DFT results

KAgO (space group Cmme)
functional: r²SCAN
formation energy: -0.82 eV per atom

cesium germanium iodide (CsGeI3) (space group Pmn21)
functional: r2SCAN+rVV10 with independent particles and r2SCAN+rVV10's gap, where absorption reaches 1 per μm
remark: by direct transitions alone, 0.11 eV above the indirect gap
photon energy at which absorption reaches 1 per μm: 1.00 eV

copper(I) borate (Cu3BO3) (space group R32)
functional: HSE
formation energy: -1.02 eV per atom

K2YInCl6 (space group Fm-3m)
functional: r2SCAN+rVV10
density: 2.38 g/cm³
energy above competing phases: 159 meV/atom
cohesive energy: 3.77 eV/atom

K2PdAs2 (space group Cmcm)
functional: r2SCAN+rVV10
static dielectric constant: 11.5

V6ReGa (space group Pm-3)
functional: r²SCAN
phonon-limited resistivity at 300 K along the best direction in r2SCAN: 47.19 μΩ cm

K2Bi2Ta2WO12 (space group Pc)
functional: HSE06 with spin-orbit coupling
share of Rashba's pattern in the conduction edge's spins in HSE06: 50 %
share of the conduction edge's spins on one axis in HSE06: 100 %
overall share of the conduction edge's spins on one axis in HSE06: 100 %
valley splitting of the valence edge in HSE06: 0.000 meV
excess of the least direct gap over the band gap with spin-orbit coupling in HSE06: 0.04 eV

NiGe3P4 (space group I-42m)
functional: HSE
calculated band gap: 0.38 eV

barium magnesium fluoride (BaMgF4) (space group Cmc21)
functional: r²SCAN
density: 4.54 g/cm³
energy above competing phases: 4 meV/atom
cohesive energy: 5.23 eV/atom
lab value: density = 4.539 g/cm³ (orthorhombic, 293 K, X-ray density)

TiBi2 (space group Fddd)
functional: r²SCAN
volume: 24.3 Å³ per atom

GeAs2Te4 (space group I4/mmm)
functional: r²SCAN
volume: 27.9 Å³ per atom

RbHgSb (space group P63/mmc)
functional: optB86b-vdW
formation energy: -0.38 eV per atom